First-principles data

LDA gives a sheet of SbSe2 [No. 12] (number of layers: 1) a valence band maximum below the vacuum level of 5.08 eV.
WC predicts that the (100) facet of PbTi2O5 [No. 59] (5.6 Å thick) has a valence band maximum below the vacuum level of 5.21 eV.
HSE06 gives the (100) facet of tritin tetroxide [No. 55] (14.6 Å thick) a valence band maximum below the vacuum level of 5.62 eV.
r2SCAN+D3(BJ)-ATM predicts that the (11-20) facet of KLuO2 [No. 194] (5.0 Å thick) has a valence band maximum below the vacuum level of 3.16 eV.
HISS predicts that the (100) facet of In2GaPSb2 [No. 119] (6.6 Å thick) has a valence band maximum below the vacuum level of 5.11 eV.
PBEsol+D3 gives a sheet of B7N4P3 [Cm] (1 layer) a valence band maximum below the vacuum level of 4.29 eV.
LDA predicts that the (010) facet of CsK2CdF5 [No. 71] (9.6 Å thick) has a valence band maximum below the vacuum level of 6.67 eV.
HISS gives Rh_Co in a sheet of CoAlCl6 (site fraction 1/4) a valence band maximum below the vacuum level of 8.98 eV.
HSE06+D3 gives a sheet of InGa5Se5S [No. 8] (number of layers: 1) (remark: doubtful) a valence band maximum below the vacuum level of 6.31 eV.
r2SCAN predicts that the (010) facet of lithium metaplumbate [No. 15] (4.6 Å thick) has a valence band maximum below the vacuum level of 5.34 eV.
PBEsol predicts that the (010) surface of RbC [Pnma] (9.4 Å film) has a valence band maximum below the vacuum level of 2.96 eV.
PBEsol predicts that Sb_Pb in a sheet of CaPb2O2Cl2 (site fraction 1/10) (remark: doubtful) has a valence band maximum below the vacuum level of 4.00 eV.
PBE0@PBE predicts that the (110) facet of zincblende cadmium selenide [No. 216] (6.5 Å thick) has a valence band maximum below the vacuum level of 6.59 eV. Measurements on CdSe (phase not stated) find an ionisation energy of 6.62 eV (single crystal, (110) face, 1x1 surface).
r2SCAN+D3(BJ) predicts that a sheet of Sn4GeS5Se5 [No. 8] (2-layer slab) (remark: doubtful) has a valence band maximum below the vacuum level of 6.60 eV.
LDA predicts that the (110) surface of SrCaAuN [Cmcm] (10.8 Å film) has a valence band maximum below the vacuum level of 2.83 eV.
r2SCAN predicts that the (100) facet of BaMnAs2O8 [No. 12] (8.1 Å thick) (remark: not the ground state) has a valence band maximum below the vacuum level of 6.95 eV.
rVV10 gives a sheet of ScTeI [No. 59] (3-layer slab) a valence band maximum below the vacuum level of 5.34 eV.
r2SCAN predicts that the (110) surface of Li2CdGeS4 [Pmn21] (10.2 Å film) has a valence band maximum below the vacuum level of 6.10 eV.
r2SCAN gives the (100) facet of Ga3Al2As5 [No. 119] (8.0 Å thick) a valence band maximum below the vacuum level of 5.38 eV.
PBEsol+D3(BJ) gives the (10-10) facet of cesium magnesium bromide [No. 194] (13.1 Å thick) a valence band maximum below the vacuum level of 5.62 eV.
r2SCAN+D4 predicts that the (11-20) facet of Ca2AuO2Br [No. 166] (3.8 Å thick) has a valence band maximum below the vacuum level of 4.49 eV.
HSE06 gives the (110) surface of AlN [P42/mnm] (16.8 Å film) a valence band maximum below the vacuum level of 6.43 eV. In the lab, AlN (P63mc) shows an ionisation energy of 9.5 eV (air-exposed epitaxial film, unchanged after sputter and anneal, synchrotron ARUPS).
HISS predicts that the (100) surface of Rb2NiAs2 [Cmcm] (13.5 Å film) has a valence band maximum below the vacuum level of 3.03 eV.
rVV10 gives a sheet of Ga4TeSeS2 [No. 6] (number of layers: 1) (remark: doubtful) a valence band maximum below the vacuum level of 5.47 eV.
HSE06 gives the (010) facet of SrScCuTe3 [No. 11] (8.4 Å thick) a valence band maximum below the vacuum level of 5.30 eV.
r2SCAN gives a (10-10) film of NaSrBi (about 7 Å thick (on the ordered crystal's own axes), with Ba for the outermost Sr) a valence band maximum below the vacuum level of 2.72 eV.
HSE12+SOC gives the (100) surface of TiPtO4 [I41md] (9.7 Å film) (remark: doubtful: the k-points may have missed a band edge, or a crossing of bands) a valence band maximum below the vacuum level of 7.45 eV.
LDA gives the (100) facet of ScCuOS [No. 129] (10.8 Å thick) (remark: doubtful: the cells may differ in a second way, such as a distortion that only some of them made, so their differences needn't come from the stated change) a valence band maximum below the vacuum level of 4.50 eV.
r2SCAN predicts that the (100) surface of InGaPSb [Pmm2] (18.9 Å film) has a valence band maximum below the vacuum level of 4.63 eV.
HISS predicts that the (010) surface of Hg2Zn3S4Se [Cm] (7.9 Å film) has a valence band maximum below the vacuum level of 6.78 eV.
LDA gives a sheet of WMoSSe3 [Pmc21] (3 layers) (remark: doubtful) a valence band maximum below the vacuum level of 5.66 eV.
r2SCAN predicts that the (010) facet of Al5P4As [No. 8] (7.8 Å thick) has a valence band maximum below the vacuum level of 5.94 eV.